Computed values

hexagonal V2CuAuTe4 (P-6m2) / AM05 / near-Fermi-level density of states (DOS, window half-width ≈ 0.2 eV) 0.937 states/eV per atom / spin polarization P close to the Fermi level 91.83 % / largest local magnetic moment (spin contribution) 2.042 Bohr magnetons
Co3Ni2Si10 (C2/m), +1.2% biaxial strain in the (001) plane / GFN1-xTB (tight binding) / strain energy E_s 1.792 meV atom⁻¹ / average in-plane normal stress (+ tensile, − compressive) 1.630 GPa
YBa2Cu3O7 (Pmmm), +1.5% shear strain between [010] and [100] / PW91 / near-Fermi-level density of states (DOS, window half-width ≈ 0.4 eV) 0.334 states/eV per atom
orthorhombic SnAu2Ag (Pmm2) / WC / theoretical band gap 0.0 eV